Formula, Space group, Case, Theory, Remark, Result, measured
Nb6PbSn, "Pm-3, no. 200", -, optB88-vdW, doubtful, N(E) within ~0.4 eV of E_F 1.062 states/eV per atom, -
ordered WGe0.25Si1.75, "Amm2, no. 38", "nickel substitutional on silicon (NiSi) (site 1 of 5), 1 out of 21", r2SCAN meta-GGA, -, substitution energy E_sub 1.3 eV, -
Co3NiHfZrSi4, "P2, no. 3", -, DFT (PBEsol), -, E_f -0.9 eV atom⁻¹, -
Mo2RuIrO8, "Cmmm, no. 65", "neutral oxygen vacancy (VO) (next to 1 Ir, 1 Mo and 1 Ru), 24-atom supercell, elemental reference states", DFT (PBE), -, E_f 3.3 eV, -
ZrTi2N3, P-3m1, "Mo substituting for Ti, 1 in 8", DFT (PBE), -, cell length a 3.102 Å; unit cell dimension c 7.549 Å; mean distance between the dopant and its 6 nearest neighbours 2.201 Å; relative change in mean atomic volume 0.337 %, -
SrAl2Si2, "P-3m1, no. 164", "yttrium substitutional on strontium (YSr), 1 out of 6", DFT (PBE), -, N(E) within ~0.4 eV of E_F 0.161 states/eV per atom, -
Sn5ZnO6, "Pmm2, no. 25", "two-dimensional (2D) nanosheet, 1 layer thick", PBE0@PBE, doubtful, CBM depth below vacuum 1.9 eV, -
ordered Sn0.5Ge0.5O2, "Cmmm, no. 65", "neutral tin vacancy (VSn), 24-atom supercell, elemental reference states", RPBE, doubtful: it includes the strain energy of another functional's geometry, E_f 9.7 eV, -
lautite (CuAsS), "Pnma, no. 62", "(0 1 0) face, 3.8 Å thick layer", DFT (PBEsol), -, CBM depth below vacuum 5.0 eV, -
GaAl3P3As, R3m, "(11-20) surface, 3.9 Å film", DFT-LDA, -, average distance from each atom to its closest neighbor 2.294 Å; distance between the top and bottom atomic planes of the slab 2.598 Å; shortest interatomic distance d_min 2.264 Å, -
NbWGeSi3, Pm, "neutral W vacancy (next to 4 Ge and 6 Si), 24-atom cell", DFT (PBEsol), -, N(E) within ~0.4 eV of E_F 0.396 states/eV per atom, -
HfVO4 (0 1 0), "Cmmm, no. 65", 6.6 Å thick layer, r2SCAN meta-GGA, -, highest spin moment of any atom 0.860 μB, -
3R-MoS2, "R3m, no. 160", "two-dimensional (2D) nanosheet, 4-layer", revPBE, doubtful, CBM depth below vacuum 4.4 eV, MoS2 (P63/mmc): electron affinity 4 eV
ordered Cs0.5Rb0.5H, "R-3m, no. 166", -, DFT (PBEsol), -, single-crystal elastic constant C33 20.64 GPa; single-crystal elastic constant C44 10.48 GPa, -
Ga4Al2P3As3, "P3m1, no. 156", -, SCAN, -, calculated largest gap near E_F 1.187 eV; calculated occupied-unoccupied gap 1.187 eV, -
wurtzite InAs (10-10), -, 11.2 Å thick layer, DFT (PBEsol), -, surface formation energy 0.5 J m⁻², "InAs (F-43m): surface energy 0.43 J/m² (single crystal, (110) face, indentation)"
Al3PAs2, "I-4m2, no. 119", "neutral native aluminum interstitial (Al(i)), periodic cell with 30 atoms", r2SCAN meta-GGA, -, maximum host-atom displacement 0.160 Å, -
ZrC, "P63/mmc, no. 194", -, MACE-MPA-0 (machine-learned potential), -, B_0 229 GPa, ZrC (Fm-3m): bulk modulus 206 GPa (298 K)
bcc Fe, Im-3m, "Re substituting for Fe, 1 in 32", DFT (PBEsol), doubtful, cell length a 2.800 Å; mean distance between the dopant and its 8 nearest neighbours 2.454 Å; relative change in mean atomic volume 1.541 %, -
Fe4Pt5Ni7, "Cmm2, no. 35", "iridium substitutional on platinum (IrPt) (site 4 of 4), 20% Ir substitution", WC, -, N(E) within ~0.4 eV of E_F 1.003 states/eV per atom; spin polarisation near the Fermi level -32.83 %; highest spin moment of any atom 3.009 μB, -
BeSiP2, R3m, "(11-20) surface, 7.2 Å film", DFT (PBEsol), -, average distance from each atom to its closest neighbor 2.145 Å; distance between the top and bottom atomic planes of the slab 6.017 Å; shortest interatomic distance d_min 2.080 Å, -
ordered MgI1.25Br0.75, "Cm, no. 8", "two-dimensional (2D) nanosheet, 2-layer", r2SCAN+D3(BJ), -, CBM depth below vacuum 2.4 eV, -
Cu2Al3, "P-3m1, no. 164", "indium substitutional on copper (InCu), 1 out of 12", DFT (PBEsol), -, substitution energy E_sub 2.6 eV, -
AlIr, "R-3m, no. 166", "neutral aluminum on the iridium site (AlIr), periodic cell with 32 atoms", r2SCAN meta-GGA, -, N(E) within ~0.4 eV of E_F 0.508 states/eV per atom, -
CuP2, P21/c, "neutral P-on-Cu antisite, 24-atom cell, P-rich", DFT (PBEsol), -, E_f 2.2 eV, -
ordered Ga0.8Al0.2As (0 1 0), "Cm, no. 8", 6.1 Å thick layer, AM05, -, IP 5.0 eV, -
TiVO4, "Cm, no. 8", -, r2SCAN+rVV10, -, calculated electronic band gap 0.5 eV, -
HgReO3, Pm-3m, -, HSE06 hybrid DFT, -, calculated electronic band gap 0.0 eV, -
NiPt (11-20), "P-6m2, no. 187", 8.0 Å thick layer, AM05, doubtful: it includes the strain energy of another functional's geometry, surface formation energy 2.6 J m⁻², -
ordered NiGe0.25Si0.75, "Pm, no. 6", -, DFT (PBEsol), -, cell length a 5.137 Å; b lattice parameter 3.394 Å; unit cell dimension c 5.570 Å; calculated density 6.696 g/cm^3; average distance from each atom to its closest neighbor 2.278 Å; β angle of the conventional unit cell 90.06 deg, -
MgZnO2, P-4m2, "neutral O vacancy, 32-atom cell", DFT (PBEsol), -, mean outward NN displacement Δr around the defect -0.102 Å; maximum host-atom displacement 0.244 Å, -
TiNbO4, "I-4m2, no. 119", -, WC, -, N(E) within ~0.2 eV of E_F 0.594 states/eV per atom; spin polarisation near the Fermi level 71.76 %; highest spin moment of any atom 0.457 μB, -